potassium silver lead oxide (K3AgPb2O6) [C2/m]; r²SCAN; average net Bader charge per K atom: 0.83 e; average net Bader charge per Ag atom: 0.58 e; average net Bader charge per Pb atom: 2.01 e; average net Bader charge per O atom: -1.18 e